1. α-Al2O3 in #167, Ge–La defect pair (Ge(Al)–La(Al)), charge 0, spin 1/2, about C1 symmetry, nucleus: O with 3 Al at 1.87 to 2.00 Å and 1 Ge at 2.15 Å, 2.15 Å from the atom with the most spin: HSE06 (remark: this charge is never the stable one) net p spin on the atom (in its PAW sphere) 0.041 electrons
2. excess Au atom in non-crystalline Si3N4, q = 0, ensemble mean over amorphous models, lowest-energy site in each: HSE06 on r2SCAN geometries (remark: not checked against measurements; a learned potential made the glass; the guest binds to a flaw of the glass in some cells) solution energy (against a free Au atom) -0.37 eV